ZrSnS4 (space group P2/m), sheet, 1 layer / rev-vdW-DF2 (remark: doubtful: the gap is so narrow that the bands may be inverted) / electron effective mass 0.37 m_e
Zn$_{4}$Li$_{4}$As$_{3}$P (space group P$\bar{4}$3m), neutral missing Zn atom (v$_{\mathrm{Zn}}$), 24-atom cell, chemical potentials of the pure elements / LDA (remark: doubtful: it includes the strain energy of another functional's geometry) / formation energy 2.05 eV
WSnO$_{5}$ (space group Pm) / HSE06 / calculated widest gap near the Fermi level 2.922 eV / calculated gap between filled and empty levels 2.922 eV
AlGa$_{3}$N$_{2}$As$_{2}$ (space group P3m1), Sn-on-Al substitution (Sn$_{\mathrm{Al}}$), sublattice concentration 1/4 / PBE / substitution energy 2.00 eV
Al$_{4}$CuPt (space group I422), neutral antisite Al on the Cu sublattice (Al$_{\mathrm{Cu}}$), 24-atom cell, chemical potentials of the pure elements / PET-OMAD-S (machine-learned potential) / formation energy 0.57 eV
MoZrN$_{2}$ (space group P$\bar{6}$m2) / PET-OMat-S (machine-learned potential) / shear modulus (Hill average) 115.9 GPa / Young's modulus (Hill average) 303.4 GPa / elastic constant C11 409.4 GPa / elastic constant C12 179.8 GPa / elastic constant C13 193.6 GPa / elastic constant C33 430.0 GPa
Sb2SSeTe (space group R3m) / PBE+D3(BJ) / lattice constant a 4.058 Å / lattice constant c 28.23 Å
alpha′-InAg$_{3}$ (space group Pm$\bar{3}$m), neutral missing Ag atom (v$_{\mathrm{Ag}}$), 32-atom supercell / PBEsol (remark: doubtful) / density of states within about 0.4 eV of the Fermi level 0.326 states/eV per atom